DFT results

Compound & Symmetry & System & Theory & Remark & Result \\
\hline
SrPbTi$_{2}$O$_{6}$ & Imm2, No. 44 & - & DFT (PBE) & - & mean electron mass 0.82 m_e \\
Ag$_{2}$NiVF$_{7}$ & Imma, No. 74 & - & PBE+U & - & volume 14.0 Å³/atom \\
Al$_{2}$PAs & R3m, No. 160 & (0001)-plane biaxial strain: +2%, cell clamped out of plane & HSE06@PBE & - & calculated smallest direct gap 2.716 eV \\
Zr$_{3}$Ge$_{3}$N$_{8}$ & R3, No. 146 & under biaxial strain of -2% in the (0001) plane & r2SCAN meta-GGA & doubtful & mean electron mass 1.63 m_e \\
MnZnF$_{4}$ & I4$_{1}$/a, No. 88 & - & DFT (PBE) & not the ground state & mean electron mass 0.46 m_e \\
Sr$_{4}$RhTaO$_{8}$ & C2/m, No. 12 & - & SevenNet-0 (machine-learned potential) & without LO-TO splitting & top optical phonon 746 cm-1 \\
ilmenite-type magnesium metastannate & R$\bar{3}$, No. 148 & under 2.5 GPa & r2SCAN meta-GGA & - & mean electron mass 0.32 m_e \\
TaMoCuAl$_{5}$ & P4/mmm, No. 123 & under biaxial strain of -3% in the (001) plane & rSCAN & - & density of states within about 0.2 eV of the Fermi level 0.278 states/eV per atom \\